NpCr2Ge2 (neptunium chromium germanide) (space group I4/mmm) | HSE06 hybrid DFT | net magnetization: 0.73 μB per atom
Ti-Pt-Al compound TiPt2Al5 (space group P2/m) | HSE06 hybrid DFT | near-Fermi-level density of states (DOS, window half-width ≈ 0.2 eV): 0.349 states/eV per atom | Voigt–Reuss–Hill shear modulus: 54.60 GPa | Young's modulus E in the Hill approximation: 145.7 GPa | ν_VRH: 0.335 | aggregate compressional wave velocity V_P: 5.278 km s⁻¹ | S-wave velocity of the polycrystalline material: 2.631 km s⁻¹
Ti2PtNiSi2 (space group R3m) | PET-OMat-S+D3(BJ) (machine-learned potential) | average volume per atom: 15.3 Å3/atom
HgBeS2 (mercury beryllium sulfide) (space group R3m) | DFT (PBEsol) | single-crystal elastic constant C13: 52.94 GPa | single-crystal elastic constant C33: 169.9 GPa | single-crystal elastic constant C44: 29.58 GPa | ν_VRH: 0.320 | aggregate compressional wave velocity V_P: 4.289 km s⁻¹ | S-wave velocity of the polycrystalline material: 2.207 km s⁻¹
15R-SiC, -0.8% uniaxial deformation along [1-100] | OFR2 | hole conductivity effective mass (directional harmonic mean): 0.713 m_0; vs experiment: unstrained SiC (α, hexagonal, P63mc): hole mass 1 m_e
NbV2P (space group Cmcm), -2% biaxial strain in the (001) plane | DFT (PBEsol) | near-Fermi-level density of states (DOS, window half-width ≈ 0.2 eV): 0.592 states/eV per atom | total energy per atom referenced to zero strain: 13.97 meV per atom | average of the two in-plane principal stresses (tension taken as positive): -8.341 GPa
zinc-blende MnTe, (111) biaxial strain, ε_∥ = +1.5%, ε_⊥ = 0 | DFT-LDA | near-Fermi-level density of states (DOS, window half-width ≈ 0.2 eV): 0.822 states/eV per atom | ⟨v_F⟩: 2.616 10⁵ m/s | near-E_F spin polarization: -45.94 % | largest on-site spin moment: 4.026 μB | magnetocrystalline anisotropy energy (positive for an easy axis): -0.030 meV per atom | magnetocrystalline anisotropy constant K (K > 0 for an easy axis): -0.168 MJ/m³; vs experiment: unstrained MnTe (NiAs type, P63/mmc): ordered moment 5 μB (for Mn)
LaH2Br (space group R-3m), applied [11-20]–[0001] shear of +0.75% | r²SCAN+D3(BJ) | hole conductivity effective mass (directional harmonic mean): 0.564 m_0 | total energy per atom referenced to zero strain: 0.041 meV per atom | τ: 0.079 GPa